With BEEF-vdW, we obtain for monoclinic Mg<sub>3</sub>Ni<sub>4</sub>P<sub>4</sub> (space group C2/m) a density of states within about 0.4 eV of the Fermi level of 0.448 states/eV per atom. With MS-B86bl, we obtain for the Ca<sub>Mg</sub> defect in tetragonal Mg<sub>2</sub>AuIn (space group P4/mmm) (1 out of 16) a density of states within about 0.4 eV of the Fermi level of 0.344 states/eV per atom. Calculations on the Vac<sub>N</sub><sup>0</sup> defect (next to 2 Ta) in orthorhombic LaTa<sub>2</sub>N<sub>4</sub> (space group Cmcm) (calculated in a cell of 42 atoms) with HSE03 yield a density of states within about 0.4 eV of the Fermi level of 0.189 states/eV per atom. Calculations on the Vac<sub>Nb</sub><sup>0</sup> defect in hexagonal Ta<sub>2</sub>NbN<sub>3</sub> (space group P6<sub>3</sub>/mmc) (calculated in a cell of 48 atoms) with HSE06 yield a density of states within about 0.4 eV of the Fermi level of 0.226 states/eV per atom. Calculations on NbMo5 (space group C2/m) with r²SCAN yield a density of states within about 0.4 eV of the Fermi level of 0.545 states/eV per atom. With PBEsol, we obtain for Sc substituting for Nb (4-fold site) in Nb5Si3 (space group Fmmm) (1 in 20) a density of states within about 0.4 eV of the Fermi level of 0.385 states/eV per atom. With HISS, we obtain for monoclinic Ca<sub>4</sub>IrCu (space group C2/c) a density of states within about 0.4 eV of the Fermi level of 0.418 states/eV per atom. Calculations on monoclinic Sr<sub>3</sub>Au<sub>4</sub>Al<sub>2</sub> (space group C2/m) with HSE06 yield a density of states within about 0.4 eV of the Fermi level of 0.447 states/eV per atom. Calculations on the Nb<sub>Ti</sub> defect in L12 titanium trialuminide (1 out of 8) with r²SCAN yield a density of states within about 0.4 eV of the Fermi level of 0.519 states/eV per atom. Calculations on the Sb<sub>Au</sub> defect in A15 Ta<sub>3</sub>Au (1 out of 16) with PBEsol yield a density of states within about 0.4 eV of the Fermi level of 1.069 states/eV per atom. Calculations on Y6Li2Cu10Sn3Ge9 (space group P2) (far pair) with r²SCAN yield a density of states within about 0.4 eV of the Fermi level of 0.306 states/eV per atom and an interaction energy of the pair (negative for attraction) of -0.079 eV. Calculations on the Cd<sub>Zn</sub> defect in tetragonal Ir<sub>3</sub>Zn (space group I4/mmm) (1 out of 8) with SOGGA yield a density of states within about 0.4 eV of the Fermi level of 0.659 states/eV per atom. Calculations on a neutral C-on-N antisite (site 3 of 4) in Hf2Zr5C3N4 (space group Cm) (42-atom cell) with r²SCAN yield a density of states within about 0.4 eV of the Fermi level of 0.217 states/eV per atom. With r²SCAN, we obtain for BaPd3Ge (space group Imma) a density of states within about 0.4 eV of the Fermi level of 0.397 states/eV per atom. With HISS, we obtain for monoclinic Ni<sub>2</sub>CuAl<sub>3</sub> (space group P2<sub>1</sub>/m) a density of states within about 0.4 eV of the Fermi level of 0.203 states/eV per atom. With PBEsol, we obtain for the C<sub>i</sub><sup>0</sup> defect in triclinic CuAl<sub>7</sub> (space group P1) (calculated in a cell of 32 atoms) a density of states within about 0.4 eV of the Fermi level of 0.368 states/eV per atom. With vdW-DF, we obtain for orthorhombic Ba<sub>2</sub>VO<sub>4</sub> (space group Fmmm) a density of states within about 0.4 eV of the Fermi level of 0.408 states/eV per atom and a spin polarisation near the Fermi level of 87.07 %. Calculations on the Vac<sub>Pt</sub><sup>0</sup> defect in trigonal SrLaPt<sub>2</sub>P<sub>2</sub> (space group P-3m1) (calculated in a cell of 24 atoms) with MS1 yield a density of states within about 0.4 eV of the Fermi level of 0.281 states/eV per atom. With PBEsol, we obtain for monoclinic HfIrNi (space group P2<sub>1</sub>/m) a density of states within about 0.4 eV of the Fermi level of 0.714 states/eV per atom. Calculations on the Vac<sub>Al</sub><sup>0</sup> defect (next to 2 Al, 4 B and 8 Ru) in tetragonal Ru<sub>4</sub>Al<sub>3</sub>B<sub>2</sub> (space group P4/mmm) (calculated in a cell of 36 atoms) with PBEsol yield a density of states within about 0.4 eV of the Fermi level of 0.437 states/eV per atom. With r²SCAN+SOC, we obtain for the Ga<sub>Al</sub> defect in tetragonal TaAl (space group I4<sub>1</sub>/amd) (1 out of 18) a density of states within about 0.4 eV of the Fermi level of 0.526 states/eV per atom. With PBEsol, we obtain for monoclinic Nb<sub>6</sub>Mo<sub>5</sub>Pt (space group C2/m) a density of states within about 0.4 eV of the Fermi level of 0.601 states/eV per atom. Calculations on the Zn<sub>Mg</sub> defect in tetragonal MgLaSn<sub>2</sub> (space group I-42m) (1 out of 8) with r²SCAN yield a density of states within about 0.4 eV of the Fermi level of 0.283 states/eV per atom. With SG4, we obtain for HfNiZn11 (space group P-1) a density of states within about 0.4 eV of the Fermi level of 0.321 states/eV per atom.